We ran DFT-LDA on Cu$_{2}$PdSn (P4/mmm, #123) and found that its density of states within about 0.4 eV of the Fermi level is 0.380 states/eV per atom and its energy of mixing from Pd3Sn and Cu3Sn in the Pm-3m structure is -31.91 meV/atom.
We ran MS1 on Ta$_{4}$Pt (Fmmm, #69) and found that its density of states within about 0.4 eV of the Fermi level is 0.966 states/eV per atom.
When Y$_{3}$Co$_{2}$Pd (P4/mmm, #123) is calculated with DFT (PBEsol), the density of states within about 0.4 eV of the Fermi level is 0.598 states/eV per atom, the spin polarisation near the Fermi level is -4.87 %, the highest zone-centre vibration of the computed cell is 201.7 cm⁻¹ and the largest spin moment on one atom is 0.720 μB.
When W$_{2}$V$_{4}$C$_{5}$Si (P3m1, #156) is calculated with AM05, the density of states within about 0.4 eV of the Fermi level is 0.654 states/eV per atom.
We ran v2-sregTM on PdTeSe (P21/c) (+1.6% uniaxial strain along [010]) and found that its density of states within about 0.4 eV of the Fermi level is 0.554 states/eV per atom.
We ran DFT (PBEsol) on InGa$_{6}$Sb$_{5}$As$_{2}$ (R3m, #160) and found that its density of states within about 0.4 eV of the Fermi level is 0.052 states/eV per atom.
When Y$_{3}$Au$_{3}$Ag$_{3}$Al$_{2}$Ga (Imm2, #44) (ε_[001] = +3.6%, uniaxial) is calculated with HSE03, the density of states within about 0.4 eV of the Fermi level is 0.324 states/eV per atom, the energy relative to the unstrained cell is 3.453 meV/atom and the uniaxial stress, positive in tension is 1.410 GPa.
We ran r2SCAN meta-GGA on MnNi (Pmma, #51) (at the lattice parameters of MnPt) and found that its density of states within about 0.4 eV of the Fermi level is 0.639 states/eV per atom, its highest zone-centre vibration of the computed cell is 194.7 cm⁻¹ and its largest spin moment on one atom is 4.186 μB.
When NbC (Amm2, #38) is calculated with rev-vdW-DF2, the density of states within about 0.4 eV of the Fermi level is 0.755 states/eV per atom.
We ran DFT-LDA on BaSr$_{2}$InO (P4/mmm, #123) and found that its density of states within about 0.4 eV of the Fermi level is 0.643 states/eV per atom.
When La2Co4Sb3As (Amm2) is calculated with r2SCAN meta-GGA, the density of states within about 0.4 eV of the Fermi level is 0.472 states/eV per atom, the spin polarisation near the Fermi level is -15.40 %, the highest zone-centre vibration of the computed cell is 261.4 cm⁻¹, the largest spin moment on one atom is 1.069 μB and the energy of mixing from LaCo2As2 and LaCo2Sb2 in the I4/mmm structure is 6.474 meV/atom.
We ran SG4 on SrPtGe$_{3}$ (Fmm2, #42) and found that its density of states within about 0.4 eV of the Fermi level is 0.314 states/eV per atom.